DFT results

diamond cubic silicon, substitutional Ni dopant (Ni_{Si}) by DD-RSH-CAM (remark: this method missed its lab check) → max. stable charge state q 1 e
ZnF2(110), reaction Zn* + 2 F* + 2 H2O(g) → Zn vacancy + Zn(OH)2(g) + 2 HF(g) at a top Zn atom (originally bonded to 5 F), 1.65 nm² cell by r²SCAN+rVV10 (remark: this method missed its lab check on which materials etch) → ΔE_rxn per atom removed (overall reaction) 4.65 eV
baddeleyite-type hafnia, complex of C substituting for O and La substituting for Hf (C_{O}–La_{Hf}), charge 0, spin 1/2, on the O site with 4 Hf at a mean 2.20 Å, about C1 symmetry, nucleus: La with 6 O at 2.24 to 2.45 Å and 1 C at 2.56 Å, part of the defect, 2.56 Å from the atom with the most spin by r²SCAN on HSE06 geometries (remark: the isotropic part lacks core polarization) → isotropic HFCC for lanthanum-139 7.27 MHz, anisotropic HF constant b of ¹³⁹La (defined by A∥ = a + 2b) 19.9 MHz
amorphous Ga-Zn mixed oxide with a molar Ga-to-Zn ratio of 1:2, Ga atom (bonded to 4 O; 3.34 Å from the defect) at an O vacancy holding one H (charge +1; as H on metal; the missing O was bonded to 1 Ga and 3 Zn; nearest metals Ga at 1.8 Å, Zn at 2.3 Å, Zn at 2.4 Å, Zn at 2.5 Å and Zn at 3.6 Å) by DFT-r2SCAN (remark: such values missed their lab check; a learned potential made the glass) → ⁷¹Ga quadrupolar coupling constant C_Q 23.3 MHz, quadrupolar asymmetry parameter η_Q 0.17
the reactant complex of the gas-phase addition Nb((CH3)3CN)(N(CH3)2)3 + N2H4 → Nb((CH3)3CNH)(N(CH3)2)3(NH2NH), singlet by ωB97M-V//ωB97X-D3(BJ) (remark: not checked against measurements) → enthalpy change from the free reactants at 298 K -37.2 kJ mol⁻¹
Ni(EtCp)2 adsorbed on Ni/Si-terminated NiSi(010) (axes b < a < c) by rev-vdW-DF2 (remark: this method missed its lab check) → adsorption energy E_ads (negative = bound) -2.39 eV, E_form (ref. Ni(s), CH₄(g), H₂(g)) 12.73 eV
Au at the coincidence interface of Mo(001) with TiN(001), substituting on the most open Mo site, one solute atom per 0.79 nm², matched at 8:9 surface cells, rotated by 45°, TiN strained by -0.7% and -0.7% by DFT-r2SCAN (remark: not checked against measurements; an idealized interface, with no sites tried inside the TiN) → segregation energy relative to a substitutional site in bulk Mo (negative = favorable segregation) -0.42 eV
orthorhombic germanium selenide, Pb substituting for Ge (Pb_{Ge}) by r²SCAN+rVV10 → Bader charge of the Pb atom in charge state 0 0.90 e